Computed values

The band of the O-H stretch of hydrogen-bonded OH bonded to Si (one mode per cell) at the reacting site before the step O-MoOCl3* + NH3 → O-MoOCl2(NH2)* + HCl (earlier: MoOCl4 binds at O-H and loses Cl as HCl) on α-cristobalite SiO2(101) with 4.9 single silanols per nm² (1.6 nm² cell) was studied in r2SCAN+rVV10 (remark: such values missed their lab check in r2SCAN+rVV10; rough for a hydrogen-bonded group), where its anharmonic wavenumber (Morse estimate) equals 3460 cm-1.